formula & space group & case & theory & result \\
\hline
BiV3Sb & R-3m, no. 166 & - & MS2 & DOS near EF (about ±0.4 eV) 0.812 states/eV per atom \\
(11-20)-oriented BaCd2SbBi surface & P3m1, no. 156 & 9.9 Å thick film & revPBE & calculated electronic band gap 0.61 eV \\